First-principles data

## Hf3Ga5 (Pmmm)
HSE06 results
remark: doubtful: it includes the strain energy of another functional's geometry
formation energy: -0.5 eV per atom

## Co3Ni (P-6m2)
PBEsol results
lattice constant a: 2.454 Å
lattice constant c: 7.946 Å
density: 9.436 g/cm³
mean distance to the nearest neighbour: 2.435 Å

## Ta6C3N (R3, no. 146)
HSE06 results
calculated band gap: 0.0 eV

## In5N2Sb3 (Cm, no. 8)
r2SCAN results
density: 6.267 g/cm³
mean distance to the nearest neighbour: 2.435 Å
lattice constant a: 13.65 Å
lattice constant b: 4.162 Å
lattice constant c: 10.38 Å
β of the conventional cell: 119.6 °